Calculations on neutral Nb_Ta in hexagonal NbTaN2 in P-6m2 (36-site supercell) with vdW-DF-cx yield a DOS near E_F (about ±0.4 eV) of 0.092 states/eV per atom.